NaK2H3F6 (#12) was studied in PBEsol, where its average volume per atom equals 15.1 Å^3/atom.
Zn2MgBeS4 (#111) was studied in r2SCAN, where its lowest zone-center optical phonon frequency (negative if imaginary) equals 94.94 1/cm, its mean clamped-ion dielectric constant equals 4.879, its long-wavelength refractive index n∞ averaged over polarisation directions equals 2.209 and its optical anisotropy Δn (ne − no) equals 0.000.
Within PBEsol, AlCu2PdPt2Ti3 (#38) is found to have a bulk modulus B0 of 180 GPa.
Within PET-OMat-S (machine-learned potential), CuPd7 (#225) is found to have an average volume per atom of 14.9 Å^3/atom.